Computed values

Crystal  Symmetry  Case  Theory  Result
MgO$_4$Sn$_2$  Imma, orthorhombic  Va$_{Mg}^{0}$ center, 28-atom cell  LDA  mean outward relaxation of the nearest neighbours around the defect 0.342 Å; maximum atomic displacement in the host lattice 0.379 Å
ordered Sc$_{0.6}$In$_{0.2}$Al$_{0.2}$N  I4mm, tetragonal  -  PBEsol  lowest zone-centre optic mode frequency (negative when imaginary) -77.44 cm^-1
rock salt AlAs  Fm$\bar{3}$m, cubic  Va$_{As}^{0}$ center, 54-atom cell  optB88-vdW  D(E) averaged from about 0.4 eV below to about 0.4 eV above E$_F$ 0.295 states/eV per atom
TiSi  Cmmm  (010) surface, 4.2 Å film  r²SCAN+rVV10  surface energy σ 1.28 J/m^2